Calculated properties

crystal & system & method & remark & result \\
\hline
an isolated pair of neutral Cl and Mo atoms & lowest electronic state found, head-on collision, by centre-of-mass energy & scalar-relativistic Hartree-Fock & not checked against measurements & closest-approach distance at 1 eV 1.849 Å; closest-approach distance at 3 eV 1.762 Å; closest-approach distance at 10 eV 1.578 Å; closest-approach distance at 30 eV 1.334 Å; closest-approach distance at 100 eV 1.046 Å; closest-approach distance at 300 eV 0.799 Å \\
free pair of neutral fluorine and xenon atoms & energies in the center-of-mass system, collision at zero impact parameter, lowest state found & scalar-relativistic r2SCAN & not checked against measurements & closest-approach distance at 1000 eV 0.4916 Å; closest-approach distance at 3000 eV 0.3238 Å \\
Fe + Fe system (two neutral atoms in free space) & energies in the center-of-mass system, collision at zero impact parameter, lowest state found & scalar-relativistic MP2 & not checked against measurements & closest-approach distance at 100 eV 0.892 Å; closest-approach distance at 300 eV 0.700 Å; closest-approach distance at 1000 eV 0.514 Å; closest-approach distance at 3000 eV 0.3599 Å \\
free pair of neutral chromium and germanium atoms & energies in the center-of-mass system, collision at zero impact parameter, lowest state found & scalar-relativistic LDA & not checked against measurements & closest-approach distance at 1000 eV 0.534 Å; closest-approach distance at 3000 eV 0.3772 Å \\
an isolated pair of neutral Mn and Cs atoms & lowest electronic state found, head-on collision, by centre-of-mass energy & scalar-relativistic r2SCAN & not checked against measurements & closest-approach distance at 1 eV 2.419 Å; closest-approach distance at 3 eV 2.051 Å; closest-approach distance at 10 eV 1.700 Å; closest-approach distance at 30 eV 1.412 Å; closest-approach distance at 100 eV 1.112 Å; closest-approach distance at 300 eV 0.868 Å \\
free pair of neutral zinc and mercury atoms & energies in the center-of-mass system, collision at zero impact parameter, lowest state found & scalar-relativistic PBE0 & not checked against measurements & closest-approach distance at 1 eV 2.253 Å; closest-approach distance at 3 eV 1.990 Å; closest-approach distance at 10 eV 1.698 Å; closest-approach distance at 30 eV 1.436 Å; closest-approach distance at 100 eV 1.156 Å; closest-approach distance at 300 eV 0.908 Å \\
free pair of neutral calcium and ruthenium atoms & energies in the center-of-mass system, collision at zero impact parameter, lowest state found & scalar-relativistic MP2 & not checked against measurements & closest-approach distance at 30 eV 1.250 Å; closest-approach distance at 100 eV 1.013 Å; closest-approach distance at 300 eV 0.802 Å; closest-approach distance at 1000 eV 0.577 Å; closest-approach distance at 3000 eV 0.3955 Å \\
free pair of neutral nitrogen and cadmium atoms & energies in the center-of-mass system, collision at zero impact parameter, lowest state found & scalar-relativistic Hartree-Fock & not checked against measurements & closest-approach distance at 1 eV 2.060 Å; closest-approach distance at 3 eV 1.734 Å; closest-approach distance at 10 eV 1.434 Å; closest-approach distance at 30 eV 1.148 Å; closest-approach distance at 100 eV 0.862 Å; closest-approach distance at 300 eV 0.646 Å \\
an isolated pair of neutral Cl and V atoms & lowest electronic state found, head-on collision, by centre-of-mass energy & scalar-relativistic CCSD(T) & not checked against measurements & closest-approach distance at 30 eV 1.196 Å; closest-approach distance at 100 eV 0.922 Å; closest-approach distance at 300 eV 0.703 Å; closest-approach distance at 3000 eV 0.3079 Å \\
an isolated pair of neutral Ga and Zr atoms & lowest electronic state found, head-on collision, by centre-of-mass energy & scalar-relativistic ωB97M-V & not checked against measurements & closest-approach distance at 1000 eV 0.611 Å; closest-approach distance at 3000 eV 0.4314 Å \\
an isolated pair of neutral Cl and Sn atoms & lowest electronic state found, head-on collision, by centre-of-mass energy & scalar-relativistic PBE0 & not checked against measurements & closest-approach distance at 1 eV 1.794 Å; closest-approach distance at 3 eV 1.727 Å; closest-approach distance at 10 eV 1.579 Å; closest-approach distance at 30 eV 1.368 Å; closest-approach distance at 100 eV 1.076 Å; closest-approach distance at 300 eV 0.819 Å \\
free pair of neutral phosphorus and palladium atoms & energies in the center-of-mass system, collision at zero impact parameter, lowest state found & scalar-relativistic LDA & not checked against measurements & closest-approach distance at 1000 eV 0.540 Å; closest-approach distance at 3000 eV 0.369 Å \\
free pair of neutral manganese and zinc atoms & energies in the center-of-mass system, collision at zero impact parameter, lowest state found & scalar-relativistic LDA & not checked against measurements & closest-approach distance at 1 eV 1.965 Å; closest-approach distance at 3 eV 1.760 Å; closest-approach distance at 10 eV 1.488 Å; closest-approach distance at 30 eV 1.235 Å; closest-approach distance at 100 eV 0.966 Å; closest-approach distance at 300 eV 0.737 Å \\
free pair of neutral arsenic and bromine atoms & energies in the center-of-mass system, collision at zero impact parameter, lowest state found & scalar-relativistic LDA & not checked against measurements & closest-approach distance at 1 eV 1.744 Å; closest-approach distance at 3 eV 1.679 Å; closest-approach distance at 10 eV 1.536 Å; closest-approach distance at 30 eV 1.335 Å; closest-approach distance at 100 eV 1.064 Å; closest-approach distance at 300 eV 0.822 Å \\
Os + Os system (two neutral atoms in free space) & energies in the center-of-mass system, collision at zero impact parameter, lowest state found & scalar-relativistic MP2 & not checked against measurements; lacks spin-orbit coupling, which matters here; far from CCSD(T), as second order isn't enough & closest-approach distance at 1 eV 1.674 Å; closest-approach distance at 3 eV 1.641 Å; closest-approach distance at 10 eV 1.555 Å; closest-approach distance at 30 eV 1.417 Å \\
free pair of neutral argon and yttrium atoms & energies in the center-of-mass system, collision at zero impact parameter, lowest state found & scalar-relativistic Hartree-Fock & not checked against measurements & closest-approach distance at 1 eV 2.537 Å; closest-approach distance at 3 eV 2.141 Å; closest-approach distance at 10 eV 1.780 Å; closest-approach distance at 30 eV 1.450 Å; closest-approach distance at 100 eV 1.093 Å; closest-approach distance at 300 eV 0.814 Å \\
free pair of neutral titanium and bismuth atoms & energies in the center-of-mass system, collision at zero impact parameter, lowest state found & scalar-relativistic r2SCAN & not checked against measurements & closest-approach distance at 300 eV 0.903 Å; closest-approach distance at 1000 eV 0.655 Å; closest-approach distance at 3000 eV 0.466 Å \\
an isolated pair of neutral H and Ne atoms & lowest electronic state found, head-on collision, by centre-of-mass energy & scalar-relativistic Hartree-Fock & not checked against measurements & closest-approach distance at 1000 eV 0.0887 Å \\
an isolated pair of neutral He and Rh atoms & lowest electronic state found, head-on collision, by centre-of-mass energy & scalar-relativistic LDA & not checked against measurements & closest-approach distance at 1000 eV 0.2697 Å; closest-approach distance at 3000 eV 0.1519 Å \\
an isolated pair of neutral Cr and Ta atoms & lowest electronic state found, head-on collision, by centre-of-mass energy & scalar-relativistic ωB97M-V & not checked against measurements & closest-approach distance at 300 eV 0.834 Å; closest-approach distance at 1000 eV 0.627 Å; closest-approach distance at 3000 eV 0.452 Å \\
free pair of neutral iron and lead atoms & energies in the center-of-mass system, collision at zero impact parameter, lowest state found & scalar-relativistic MP2 & not checked against measurements; lacks spin-orbit coupling, which matters here & closest-approach distance at 1 eV 2.061 Å; closest-approach distance at 3 eV 1.905 Å; closest-approach distance at 100 eV 1.151 Å \\
free pair of neutral carbon and potassium atoms & energies in the center-of-mass system, collision at zero impact parameter, lowest state found & scalar-relativistic r2SCAN & not checked against measurements & closest-approach distance at 1 eV 1.704 Å; closest-approach distance at 3 eV 1.508 Å; closest-approach distance at 10 eV 1.210 Å; closest-approach distance at 30 eV 0.972 Å; closest-approach distance at 100 eV 0.740 Å; closest-approach distance at 300 eV 0.518 Å \\
free pair of neutral silicon and ruthenium atoms & energies in the center-of-mass system, collision at zero impact parameter, lowest state found & scalar-relativistic LDA & not checked against measurements & closest-approach distance at 1000 eV 0.523 Å; closest-approach distance at 3000 eV 0.3543 Å \\
an isolated pair of neutral Nb and I atoms & lowest electronic state found, head-on collision, by centre-of-mass energy & scalar-relativistic MP2 & not checked against measurements & closest-approach distance at 1000 eV 0.708 Å; closest-approach distance at 3000 eV 0.506 Å \\